First-principles data

Q: What does N12 give for W4TiTa (No. 12)?
A: The N(E) within ~0.2 eV of EF is 0.689 states/eV per atom.

Task: estimate the PBEsol result for AlPtCoZr (No. 216).
Answer: N(E) within ~0.2 eV of EF 0.812 states/eV per atom, mean Fermi velocity ⟨vF⟩ 2.827 10⁵ m/s, degree of spin polarisation around EF -19.76 % and largest local magnetic moment (spin contribution) 1.104 μB

Task: estimate the HSE06 result for ordered Mo0.5W0.5Co2Ni (No. 65) (ε_biax = -2.4% in the (010) plane).
Answer: N(E) within ~0.2 eV of EF 0.504 states/eV per atom, strain-induced change in total energy 16.75 meV atom⁻¹ and mean biaxial stress (tension positive) -10.29 GPa

Q: What does rev-vdW-DF2 give for Nb2Se (No. 129) (ε_biax = -2% in the (001) plane)?
A: The N(E) within ~0.2 eV of EF is 0.750 states/eV per atom.

Task: estimate the MS-B86bl result for VNi (R-3m).
Answer: N(E) within ~0.2 eV of EF 1.037 states/eV per atom and mean Fermi velocity ⟨vF⟩ 3.647 10⁵ m/s

Task: estimate the PBEsol result for Ta3B2 (No. 127).
Answer: N(E) within ~0.2 eV of EF 0.259 states/eV per atom, isotropic shear modulus μ (Hill approximation) 199.0 GPa, isotropic Young's modulus in the Voigt–Reuss–Hill (VRH) scheme 481.4 GPa, elastic stiffness constant C11 565.0 GPa, elastic stiffness constant C12 120.6 GPa and elastic stiffness constant C13 155.9 GPa

Q: What does BEEF-vdW give for AgCoBa2N (No. 123)?
A: The N(E) within ~0.2 eV of EF is 0.508 states/eV per atom, the isotropic shear modulus μ (Hill approximation) is 27.64 GPa, the isotropic Young's modulus in the Voigt–Reuss–Hill (VRH) scheme is 70.55 GPa, the elastic stiffness constant C11 is 91.30 GPa, the elastic stiffness constant C12 is 20.71 GPa and the elastic stiffness constant C13 is 20.67 GPa.

Task: estimate the PBEsol+SOC result for AlMo6Si (No. 123) (with the lattice vectors of Fe6AlSi).
Answer: N(E) within ~0.2 eV of EF 0.673 states/eV per atom